First-principles data

Formula & Space group & System & Method & Remark & Result & observed \\
\hline
La2NiO4 & Fmmm & +3% shear strain between [110] and [001] & PBE & doubtful & hole effective mass (harmonic mean over directions) 0.529 m₀ & - \\
PtRh2Ni3Al6 & Pmm2 & +3% biaxial strain in the (100) plane & PBEsol & - & density of electronic states g(E) within roughly 0.4 eV on either side of the Fermi level 0.407 states/eV per atom; E$_{strain}$ 16.29 meV atom⁻¹; direction-averaged in-plane stress σ$_{ip}$ (positive for tension) 7.203 GPa & - \\
PtCoSi & #216 & - & PBE & - & cell volume per atom 13.9 Å³/atom & - \\
Ba$_{2}$CuSe$_{3}$ & #174 & - & PBEsol & - & cell volume per atom 38.0 Å³/atom & - \\
2H-WSe$_{2}$ & - & under uniaxial strain of +2% in the [11$\bar{2}$0] direction & PBE0 & - & calculated direct band gap 2.605 eV & unstrained WSe2 (2H, P63/mmc): smallest direct gap 1.78 eV (single crystal, 117 K, A exciton series limit, n = 2 to 5, thickness above 200 nm, exciton absorption series) \\
ZrMoS5 & Pm & - & LDA & doubtful: the cell's symmetry or starting geometry may have kept it from a lower structure & density of electronic states g(E) within roughly 0.2 eV on either side of the Fermi level 0.446 states/eV per atom & - \\
NbMo$_{3}$As$_{4}$ & #6 & +0.5% (001) biaxial strain & PET-MAD-S 1.6 (machine-learned potential) & - & E$_{strain}$ 0.468 meV atom⁻¹; direction-averaged in-plane stress σ$_{ip}$ (positive for tension) 0.893 GPa & - \\
WMoN2 & P3m1 & - & PBE & - & cell volume per atom 10.2 Å³/atom & - \\
WS2 & - & sheet & GLLB-SC & - & average electron effective mass 0.31 m₀ & - \\
ZrTaW$_{2}$Mo$_{4}$ & #166 & - & PBE & doubtful: it includes the strain energy of another functional's geometry & formation energy from the elements -0.06 eV per atom & - \\
V$_{3}$CB$_{2}$ & #38 & - & PET-OMAD-S (machine-learned potential) & - & G$_{VRH}$ 134.6 GPa; Hill-averaged Young's modulus 341.2 GPa; Poisson's ratio (Voigt–Reuss–Hill average) 0.268; polycrystalline longitudinal sound velocity 8.843 km s⁻¹; polycrystalline shear wave velocity 4.982 km s⁻¹; Debye temperature from elastic wave velocities 778.7 K & - \\
Pb$_{2}$SSe & #166 & - & PBE & - & G$_{VRH}$ 28.49 GPa; Hill-averaged Young's modulus 71.74 GPa; stiffness matrix element C11 85.49 GPa; stiffness matrix element C12 26.36 GPa; stiffness matrix element C13 37.21 GPa & - \\